Simulation summary

lanthanum manganese chromium oxide La₂MnCrO₆ (P2₁/c) / r²SCAN+U / density of states effective mass for electrons: 1.2 mₑ / conduction-band effective DOS at room temperature: 3.3e+19 cm⁻³ / splitting between the lowest CB and the next like-spin CB: 1.63 eV / mh: 1.3 mₑ / density of states effective mass of holes: 2.4 mₑ / effective DOS Nv (T = 300 K): 9.5e+19 cm⁻³
VWMoMn intermetallic (F4̄3m) / DFT (r2SCAN) / cell volume per atom: 14 Å³/atom
fluorite protactinium dioxide / DFT (r2SCAN) / elastic stiffness C11: 415 GPa / elastic stiffness C12: 123 GPa / elastic stiffness C44: 91.7 GPa
Li2PdGa (F-43m) / DFT (r2SCAN) / ε2 at 3 eV excluding the intraband (Drude) term: 4.3 / ε2 at 5 eV excluding the intraband (Drude) term: 6.2
scandium dioxide (ScO₂) (C2/m) / DFT (r2SCAN) / me* along a: 1.1 mₑ / effective mass of electrons along the crystallographic b axis: 1.4 mₑ / out-of-plane (⊥ ab) electron effective mass m*: 15 mₑ
BaPdPtSn₂ intermetallic (P4/nmm) / DFT (r2SCAN) / Pd quadrupolar coupling magnitude: 121 MHz / position of the highest-frequency peak in the palladium NQR spectrum: 36.2 MHz
SrScPd₂Al intermetallic (I4̄m2) / DFT (r2SCAN) / volume-specific absorption cross-section σ_abs/V of a small sphere in H₂O (400–700 nm): 23 μm²/μm³ / volume-specific absorption cross-section σ_abs/V of a small sphere in H₂O (700–1350 nm): 7.1 μm²/μm³
sodium thallium palladium oxide Na₃Tl₃PdO₈ (R3̄m) / DFT (r2SCAN) / cell volume per atom: 14 Å³/atom
As₆Ba₂Cu₇O₂₄ (P1̄) / hybrid DFT (HSE06) / calculated smallest direct band-gap energy Eg,dir: 3.68 eV
rubidium indium plutonium chloride Rb₂InPuCl₆ (P2₁/c) / r²SCAN+rVV10 / energy above the hull (EAH): 56 meV/atom / cohesive energy of the solid: 3.71 eV atom⁻¹ / volumetric mass density: 3.76 g cm⁻³ / SOC-corrected formation energy: -2.107 eV atom⁻¹
ScNi9Sb2 (P4/mmm) / DFT (r2SCAN) / ωp: 2.18 eV / Fermi velocity vF (rms): 2.49 ×10⁵ m/s / interconnect figure of merit ρλ: 27.3 ×10⁻¹⁶ Ω m² / min. plasma freq.: 1.38 eV / ħω_p (max): 2.48 eV / ρ0λ along the best axis: 21.3 ×10⁻¹⁶ Ω m²
lanthanum copper aluminum silicide La₂CuAl₆Si₄ (R3̄m) / DFT (r2SCAN) / minimum Cu–Al interatomic distance: 2.47 Å / minimum Al–Si interatomic distance: 2.50 Å / minimum La–Si interatomic distance: 3.07 Å
silver cadmium gallium sulfide AgCd₂GaS₄ (I4̄2m) / DFT (r2SCAN) / elastic stiffness C11: 80.2 GPa / elastic stiffness C12: 56.5 GPa / elastic stiffness C13: 56.3 GPa / elastic stiffness C33: 74.5 GPa / elastic stiffness C44: 26.3 GPa / elastic stiffness C66: 28.4 GPa
chromium iridium aluminum boride Cr₂IrAl₂B₂ (Cmmm) / DFT (r2SCAN) / logarithmic volume derivative of the magnetic moment: 3.27 / bulk modulus: 242 GPa
Ti₈ZnBi₂ intermetallic (C2/m) / DFT (r2SCAN) / DOS(EF) (with SOC): 0.54 per eV per atom
Zn2NiPoO6 (C2/c) / hybrid DFT (HSE06) / magnitude of the largest Ni magnetic moment within atomic spheres: 1.70 μ_B / magnitude of the largest O magnetic moment within atomic spheres: 0.10 μ_B
Y2Ni2Si2C (C2/m) / DFT (r2SCAN) / ε2 at 3 eV excluding the intraband (Drude) term: 12 / ε2 at 5 eV excluding the intraband (Drude) term: 8.7
ordered YCuSn₀.₅Ge₀.₅ (P3m1) / DFT (r2SCAN) / reflectivity at 450 nm: 49 % / reflectivity at 550 nm: 59 % / reflectivity at 633 nm: 61 % / reflectivity at 650 nm: 60 %
titanium nickel silicide TiNi₉Si₂ (P4/mmm) / DFT (r2SCAN) / average interband ε₂ between 800 and 2500 nm: 52
ferric arsenate (FeAsO₄) (Imma) / r²SCAN+U / elastic stiffness C11: 155 GPa / elastic stiffness C12: 45.6 GPa / elastic stiffness C13: 43.6 GPa / elastic stiffness C22: 200 GPa / elastic stiffness C23: 61.7 GPa / elastic stiffness C33: 207 GPa
rubidium silver selenide RbAg₃Se₂ (C2/m) / DFT (r2SCAN) / valence-band separation Ev1 − Ev2: 0.02 eV
Sr5As2OS (P4/mmm) / r²SCAN+rVV10 / rate of change of the band gap with pressure: -29.4 meV/GPa / calculated ∂Eg/∂(ln V): 1.49 eV / calculated slope of the minimum direct gap vs. ln(V/V0): 1.49 eV / bulk modulus: 50.8 GPa
ScMn4Al8 (I4/mmm) / DFT (r2SCAN) / CIE L*: 79 / redness (a*): 0.00 / yellowness (b*): 3 / C*: 3
K3Ca2TaO6 (C2/m) / DFT (r2SCAN) / enthalpy of formation: -2.7 eV atom⁻¹